compound  space group  functional  result
Rb2AcReN4  Pmn21, no. 31  r²SCAN  electron effective mass along [100] 0.93 m_e; electron m* (∥ c) 0.97 m_e; electron effective mass along b 4.9 m_e
Nb(S2)(P2S6)  Cmce, no. 64  r2SCAN+rVV10  electron effective mass along b 1.8 m_e; electron m* (∥ c) 3.7 m_e; electron effective mass along [100] 7.3 m_e
SrHf(AsO4)2  P-3  r²SCAN  in-plane electron effective mass m*ab 0.43 m_e; electron m* (∥ c) 1.1 m_e
Cs2SrU3Se8  R3m, no. 160  r2SCAN+rVV10  in-plane electron effective mass m*ab 2.2 m_e